Calculated properties

When Sr₂MnNbO₆ (strontium manganese niobium oxide) (space group I4/mmm, no. 139) is calculated with r2SCAN+U, the net magnetic moment is 0.00 μB/atom.
When FP₃Sr₅ (space group P6₃/mcm, no. 193) is calculated with r2SCAN+rVV10, the mean Bader charge (Sr) is 1.40 e, the mean Bader charge (P) is -2.03 e and the mean Bader charge (F) is -0.91 e.
We ran r2SCAN meta-GGA on Zr2IrSi2 (space group P4/mbm) and found that its volume is 16.6 Å³/atom.
When the Pd-Pt compound Pd₃Pt₂ (space group I4/mmm, no. 139) is calculated with r2SCAN meta-GGA, the mean interband ε2 from 800 to 2500 nm is 48.